First-principles data

Within DD-PBE0 on HSE06 geometries, the V_B–H_i pair in BN (F-43m, no. 216) (charge -1, spin 1/2, about Cs symmetry, nucleus: H with 1 N at 1.04 Å, part of the defect, 2.09 Å from the atom with the most spin) is found to have an isotropic ¹H hyperfine coupling a of 1.54 MHz, an axial ¹H hyperfine coupling b (A∥ = a + 2b) of 6.33 MHz and a net spin on the atom (in its Voronoi cell) of 0.014 electrons.